Calculated properties

Formula	Case	Functional	Remark	Result
bare m-HfO2(-111) surface	ordered monolayer of the phosphonic acid C18H39O3P (R-PO(OH)2 → RPO3H* + H*, R = octadecyl, H* on a surface anion)	r²SCAN+rVV10 on rev-vdW-DF2 geometries	this kind of calculation missed its lab check; at one density or more, a proton has passed between the heads, so the equation gives their average form; at one density or more, protons moved, so the layer isn't quite the equation's product	packing density with the lower energy per molecule (2.29 vs. 4.58) 2.29 molecules/nm²
pristine Mo(110)	ordered monolayer of the amine C4H11N (R-NH2 → RNH2*, R = butyl)	rev-vdW-DF2	this kind of calculation missed its lab check	packing density with the lowest energy per molecule among 3.58, 4.09 and 4.77 3.58 molecules/nm²
clean Cu2O(111)	ordered monolayer of the carboxylic acid C7H5F9O2 (R-COOH → RCOO* + H*, R = 1H,1H,2H,2H-perfluorohexyl, H* on a surface anion)	rev-vdW-DF2	this kind of calculation missed its lab check; a non-stoichiometric surface may be more stable; at one density or more, protons moved, so the layer isn't quite the equation's product; at one density or more, includes a rearrangement of the surface	packing density with the lowest energy per molecule among 1.61, 2.15 and 3.23 1.61 molecules/nm²
pristine α-Al2O3(0001)	ordered monolayer of the sulfonic acid C4H10O3S (R-SO3H → RSO3* + H*, R = butyl, H* on a surface anion)	optB88-vdW on rev-vdW-DF2 geometries	this kind of calculation missed its lab check	packing density with the lowest energy per molecule among 2.56, 3.41 and 5.11 2.56 molecules/nm²
bare Co(0001)	ordered monolayer of the sulfonic acid C8H18O3S (R-SO3H → RSO3* + ½ H2, R = octyl)	rev-vdW-DF2	this kind of calculation missed its lab check	packing density with the lowest energy per molecule among 3.17, 3.81 and 4.76 4.76 molecules/nm²
pristine Cu(111)	ordered monolayer of the phosphonic acid C8H19O3P (R-PO(OH)2 → RPO3* + H2, R = octyl)	BEEF-vdW on rev-vdW-DF2 geometries	this kind of calculation missed its lab check; at one density or more, includes a rearrangement of the surface	packing density with the lowest energy per molecule among 3.64, 4.55 and 5.21 4.55 molecules/nm²
bare Ru(0001)	ordered monolayer of the alkyne C8H6 (R-C≡CH → RCC* + ½ H2, R = phenyl)	optB88-vdW on rev-vdW-DF2 geometries	this kind of calculation missed its lab check	packing density with the lowest energy per molecule among 3.17, 3.97 and 4.54 3.97 molecules/nm²
bare W(110)	ordered monolayer of the carboxylic acid C11H5F17O2 (R-COOH → RCOO* + ½ H2, R = 1H,1H,2H,2H-perfluorodecyl)	optB88-vdW on rev-vdW-DF2 geometries	this kind of calculation missed its lab check; at one density or more, a carboxylate has bent over, and binds through its carbon too	packing density with the lowest energy per molecule among 2.36, 2.83 and 3.54 2.83 molecules/nm²